Calculated properties

When HF-mediated Ge–O cleavage of Ge(OH)₃-OSiH₃ in water (cluster model for the oxide of SiGe) (6 added explicit waters, c(etchant) = 1 mol/L, along the associative path) is calculated with LC-ωPBE-D3(BJ)/SMD//B3LYP-D4 (remark: this method missed its lab check; the change with temperature is unreliable), the log10 of the Eyring rate per bond in s⁻¹ (80 °C, 1 mol/L of etchant) is 4.9.

We ran ωB97M-V//r²SCAN+rVV10 on the reaction O-Ti(NMe2)3* + H2O → O-Ti(NMe2)2(OH)* + HNMe2 (co-reactant's ligand exchange; following O-H* + Ti(NMe2)4 → O-Ti(NMe2)3* + HNMe2; the grafted Ti is bonded to one O and one OH of the surface) on hydroxylated hexagonal La2O3(0001), with 10.0 OH per nm² (1.20 nm² cell) (remark: r2SCAN+rVV10 missed its lab check on barriers; the barrier may be largely the molecule's release from another site) and found that its activation barrier (from the adsorbed state) is 0.26 eV, its transition-state energy (relative to the separated reactants) is -0.42 eV, its reverse barrier (from the adsorbed products) is 0.39 eV and its overall barrier (largest rise from any state to a later one, desorption included) is 0.26 eV.

We ran binary-encounter-Bethe (BEB) theory on G0W0 levels//ωB97X-D3(BJ) on gaseous YI (name: yttrium monoiodide) (remark: not checked against measurements) and found that its electron-impact ionization rate coefficient (Maxwellian electrons, kT = 2 eV) is 3e-15 m³/s, its electron-impact ionization rate coefficient (Maxwellian electrons, kT = 3 eV) is 1.3e-14 m³/s, its electron-impact ionization rate coefficient (Maxwellian electrons, kT = 5 eV) is 4.7e-14 m³/s and its electron-impact ionization rate coefficient (Maxwellian electrons, kT = 10 eV) is 1.5e-13 m³/s.

We ran PBEsol on HSE06 geometries on Mg on Al's site next to Zr on Al's site in wurtzite AlN in P63mc (charge +1, spin 1/2, about Cs symmetry, nucleus: Al with 4 N at 1.87 to 1.91 Å, 1.91 Å from the atom with the most spin, mean of 2 alike) and found that its quadrupole coupling eQVzz/h of ²⁷Al is 4.73 MHz and its net spin on the atom (in its Voronoi cell) is 0.000 electrons.

When S_Mo at the coincidence interface of tetragonal MoSi₂(110) with elemental Ru(0001) (Γ = 1/1.24 atoms/nm², 7:19 interface supercell, twisted by 4.2°, Ru lattice strained 1.6% and 1.3%) is calculated with DFT (PBEsol) (remark: the same calculation in r2SCAN missed its lab check; an idealized interface, with no sites tried inside the Ru; the conductor would break within itself first), the Rice-Wang change in the work of separation per solute atom (negative if embrittling) (solute on the Ru fracture surface) is -3.60 eV.

When a ruthenium substitutional on silicon in trinickel silicide (Ni₃Si) in No. 221 (element-rich limits at μi = μi(pure element) or where a vacancy formation energy reaches zero, other compounds neglected) is calculated with r2SCAN meta-GGA (remark: not checked against measurements), the solution energy (Ni-rich, Ru from bulk Ru) is 1.35 eV and the solution energy (Si-rich, Ru from bulk Ru) is 3.09 eV.

When the carbon-lanthanum pair (C_O–La_Zr) in monoclinic zirconium oxide (energetically preferred configuration in each charge state) is calculated with DD-r²SCAN (remark: not checked against measurements), the relaxation volume (charge 0) is 19.0 Å³.

When a C atom (in C5H16NSi, which has no bond to the surface; bonded to 3 H and Si; one of 3 alike) of reacted SiMe3(NMe2) (turned into C5H16NSi (with H from the slab, with no bond to the surface)) on sphalerite-type ZnS(110) with one H₂S for each top-layer Zn, one third of them dissociated into SH and H (θ = 0.82 nm⁻²) is calculated with PBEsol ΔSCF on r²SCAN+rVV10 geometries (remark: its lab check passed, but had no case like this; the surface is metastable, as it has a lower form; other products may be lower), the core-level C 1s binding energy (from the vacuum level of the adsorbate-free surface, calibrated to one measured line) is 290.44 eV.

We ran HSE06 ΔSCF on r²SCAN+rVV10 geometries on an O atom (bonded to C and Si; one of 2 alike) of intact adsorbed Si(OEt)4 on bare monoclinic HfO2(001) (coverage 0.95 per nm²) (remark: not checked against measurements; the surface is metastable, as it has a lower form; partly dissociated, with a bond stretched by over 18%; at best metastable, as a reacted form is lower) and found that its core-level O 1s binding-energy shift (relative to O bonded to C and Si in gaseous Si(OEt)4) is 0.09 eV.

When a Ga atom (with a share of the trapped electrons; neighbours O at 1.90, 1.93 and 2.04 Å; nearest metal Ga at 2.51 Å; 2.11 Å from the defect) at an O vacancy holding one H (charge -1; as H on metal; the missing O was bonded to 3 Ga; nearest metals Ga at 1.6 Å, Ga at 2.1 Å, Ga at 2.2 Å, Zn at 3.2 Å and Ga at 3.6 Å) in Ga-Zn-O in the amorphous phase (Ga:Zn at. ratio 5:1) is calculated with LAK on r²SCAN geometries (remark: such values missed their lab check; a learned potential made the glass; metals trap two of the electrons), the quadrupole coupling C_Q of ⁷¹Ga is 34.3 MHz and the field-gradient asymmetry η is 0.28.

When the polar Pca2₁ phase of HfO₂ with 6.25 cat.% Sc and compensating vacancies on 1.56% of O sites ((111) thin film, -1% epitaxial strain, one Hf₃₀Sc₂O₆₃ SQS supercell, lowest unconstrained path found for ferroelectric switching of 32 f.u.) is calculated with DFT (PBEsol) (remark: not checked against measurements), the switching barrier is 24.9 meV per formula unit.

We ran r²SCAN with HSE06 band edges on an interstitial carbon atom in ordered Mg₀.₅Zn₀.₅O in No. 26 (ordered alloy) (remark: a lower state may be missing; a charge may not be stable; an unsure finite-size correction; the host's gap may be too narrow) and found that its transition level above valence band (+4/+2) is 1.17 eV and its transition level below conduction band (+4/+2) is 2.70 eV.

When thermal ALD of CuAl on Al/Cu-terminated η2-CuAl(001) (axes b < c < a) from [CuI]3, then Al(CH3)3, then H2 (doses: 10 Pa for 2 s then 100 Pa for 10 s then 100 Pa for 10 s, with 5 s purges) is calculated with a mean-field microkinetic model on r²SCAN+rVV10//rev-vdW-DF2 (worse than guessing on published processes) (remark: this model missed its lab check; growth may be false or begin too cold, as the functionals may put it too far downhill; growth from the precursor alone may be false; saturation is unsure, as dense layers rebuild the surface; unlimited, CVD-like growth from an endless supply of gas, off the film's composition, with solid CuI favoured), the net Al growth per cycle (200 °C) is 0.00 atoms/nm² and the net Cu growth per cycle (200 °C) is 50 atoms/nm².

When the gas-phase ligand exchange SiH3OCH3 + BH3 → SiH4 + BH2OCH3 is calculated with PBE0-D3(BJ)//ωB97X-D3(BJ) (remark: not checked against measurements), the activation enthalpy at 298 K (from separated reactants, singlet path) is -24.0 kJ/mol.

When the C–vacancy complex in cobalt (Co) in No. 194 (FM order, equilibrium vacancy population, CH₄/H₂ mixture at 1 bar per gas, ignoring compound formation) is calculated with r²SCAN on rescaled RPBE geometries (remark: not checked against measurements; this functional tends to overestimate metals' moments), the log10 of the solubility in C atoms per host atom (100 °C) is -42.6, the log10 of the solubility in C atoms per host atom (400 °C) is -20.9 and the log10 of the solubility in C atoms per host atom (800 °C) is -10.6.

When an O vacancy near the SiO₂/Al₀.₂₅Ga₀.₇₅N interface, polar faces of Al₀.₂₅Ga₀.₇₅N (3.0 Å into the amorphous SiO2 from interface 1, the metal face, (0001), of Al0.25Ga0.75N against SiO2, total charge 0, reaction: Si-Si + a free H atom → Si• + H-Si, or a bridge of H) is calculated with HISS + transition-state theory with a kT/h prefactor (remark: one path at one site in one model; not checked against measurements), the log10 of the zero-point-corrected forward rate per second (at 125 °C) is 9.8, the log10 of the zero-point-corrected forward rate per second (at 400 °C) is 11.3, the log10 of the zero-point-corrected reverse rate per second (at 125 °C) is 4.9 and the log10 of the zero-point-corrected reverse rate per second (at 400 °C) is 8.4.

We ran HISS on a titanium substitutional on hafnium in zircon-type hafnium orthosilicate (overall spin moment 1 μB when the defect charge is -1, 2 μB when it is -2) (remark: this method missed its lab check) and found that its transition level above valence band (-1/-2) is 6.88 eV and its transition level below conduction band (-1/-2) is 1.32 eV.

We ran PBEsol on HSE06 geometries on Li on Zn's site next to Mg on Zn's site in InGaZnO4 in P2/m (Ga and Zn ordered in rows, charge +1, spin 1, about Cs symmetry, nucleus: O with 1 Li at 1.92 Å and 3 In at 2.14 to 2.15 Å, 2.84 Å from the atom with the most spin) and found that its isotropic ¹⁷O hyperfine coupling a is -4.42 MHz, its axial ¹⁷O hyperfine coupling b (A∥ = a + 2b) is 4.83 MHz, its quadrupole coupling eQVzz/h of ¹⁷O is 1.73 MHz and its net spin on the atom (in its Voronoi cell) is 0.123 electrons.

We ran r2SCAN meta-GGA on a lead substitutional on cadmium in cadmium telluride (CdTe) (overall spin moment 0 μB when the defect charge is +2, 1 μB when it is +1) (remark: one charge would lose its carrier to a band; such barriers missed their lab check, and real ones can be far lower) and found that its Marcus capture barrier (electron capture at charge +2) is 1.80 eV, its classical capture barrier from the configuration-coordinate curves (hole capture at charge +1) is 0.18 eV and its Marcus capture barrier (hole capture at charge +1) is 0.18 eV.

We ran LAK on r²SCAN geometries on an O atom (bonded to 1 In and 2 Ga; 3.89 Å from the defect) at an O vacancy holding one H (charge -1; as H on metal; the missing O was bonded to 2 Ga and 1 Zn; nearest metals Ga at 1.6 Å, Zn at 1.7 Å, Ga at 1.9 Å, Ga at 2.9 Å and Zn at 3.4 Å) in amorphous In-Ga-Zn oxide (In:Ga:Zn = 1:3:2) (remark: such values missed their lab check; a learned potential made the glass; it may ionize in a larger cell; metals trap two of the electrons, and in HSE06 such forms are almost never as stable as charge +1) and found that its quadrupole coupling C_Q of ¹⁷O is -3.43 MHz.

When Sc in place of one Ti atom in the top plane of the Ti(0001) surface is calculated with r²SCAN+rVV10 on rescaled rev-vdW-DF2 geometries (remark: the same calculation in rev-vdW-DF2 missed its lab check on pure metals; magnetic, but relaxed without spin), the substitution energy (Sc taken from solid Sc, Ti returned to solid Ti) is -0.42 eV and the segregation energy (from the like site 4.5 Å deep, negative if this site is favored) is -0.66 eV.

We ran DD-PBE0 on HSE06 geometries on C on O's site next to Zr on Si's site in α-quartz SiO2 in P3221 (charge +1, spin 1/2, about C1 symmetry, nucleus: Si with 3 O at 1.60 to 1.72 Å and 1 C at 1.82 Å, 1.82 Å from the atom with the most spin) (remark: a lower, rearranged state exists; the isotropic part lacks core polarization) and found that its isotropic ²⁹Si hyperfine coupling a is 31.5 MHz and its axial ²⁹Si hyperfine coupling b (A∥ = a + 2b) is -3.72 MHz.

We ran PBEsol ΔSCF on r²SCAN+rVV10 geometries on a surface Rh atom (bonded to 9 Rh, and to Cl of the adsorbate; level with the adsorbate-free surface's top heavy atom; one of 6 alike) beside reacted WOCl4 (split into Cl2OW (on Rh) and 2 × Cl (on Rh)) on pristine rhodium (111) substrate (θ = 1.01 nm⁻²) (remark: its lab check passed, but had no case like this; other products may be lower) and found that its core-level Rh 3d5/2 binding energy (from the Fermi level, calibrated to one measured line) is 306.92 eV and its core-level Rh 3d5/2 binding-energy shift (relative to the substrate's own line) is -0.30 eV.

When amorphous gallium zinc oxide (2:1 Ga:Zn) with one O replaced by N (site: O, original bonds: O–Ga 1.83 Å, O–Ga 1.84 Å, O–Zn 2.02 Å) is calculated with DD-PBE0 (remark: a learned potential made the glass; not checked against measurements, and a related check on crystals missed; a single hole may be bound too weakly; one site in one model), the effective correlation energy U is 1.30 eV.